Simulation summary

derived from our DFT code (r²SCAN) and from harmonic phonons (PBEsol) predicts that NaCaYF6 in P3 has a PBEsol harmonic phonon heat capacity per unit volume at 298 K of 2.99 MJ/(m³·K).

derived from our DFT code (r²SCAN+U) and from harmonic phonons (PBEsol) gives LiNi3O4 in Pm-3m a PBEsol harmonic phonon heat capacity per unit volume at 298 K of 3.97 MJ/(m³·K).

derived from VASP (r²SCAN) and from harmonic phonons (PBEsol) gives Tb2MnN3 in Immm a PBEsol harmonic phonon heat capacity per unit volume at 298 K of 2.55 MJ/(m³·K).